DFT results

When Ti₃TaCo₄Al₄ [Pmm2] (biaxially strained by -0.5% in the (001) plane) is calculated with EAM (force field) (remark: doubtful: it relaxed to a cell whose proportions differ from the given one's by over 8%), the E_strain is 0.229 meV per atom and the average of the two in-plane principal stresses (tension taken as positive) is -0.500 GPa. We ran GGA-PBEsol on BaCu₂O₂ [I4₁/amd] (biaxially strained by +1% in the (001) plane) and found that its E_strain is 0.418 meV per atom. We ran PET-OMAD-S (machine-learned potential) on MgPt₄Zn₃ [I4/mmm] (biaxially strained by +2.4% in the (100) plane) and found that its E_strain is 9.986 meV per atom and its average of the two in-plane principal stresses (tension taken as positive) is 4.355 GPa. When Zr₂NbSi₂ [P4/mbm] (-3.6% strain along [110], no Poisson relaxation) is calculated with MACE-MPA-0 (machine-learned potential), the E_strain is 21.51 meV per atom and the uniaxial tensile stress (negative in compression) is -11.15 GPa. We ran MACE-MPA-0 (machine-learned potential) on Bi₂TeO₆ [Cmce] (uniaxial [010] strain of -1%) and found that its E_strain is 0.434 meV per atom and its uniaxial tensile stress (negative in compression) is -0.952 GPa. We ran HSE on Ir2CoPdSi2 [P3m1] (-3% biaxial strain in the (0001) plane, other dimensions held) (remark: doubtful) and found that its E_strain is 45.30 meV per atom and its average of the two in-plane principal stresses (tension taken as positive) is -19.37 GPa. We ran optPBE-vdW on CdSnAsSb [Cc] (uniaxial [001] strain of +2%) and found that its E_strain is 1.950 meV per atom and its uniaxial tensile stress (negative in compression) is 0.994 GPa. We ran PET-OMat-S (machine-learned potential) on MnFe₅Al₆ [P4/mmm] (under +3.38% shear between [110] and [001]) and found that its E_strain is 5.636 meV per atom and its stress in shear is 4.426 GPa.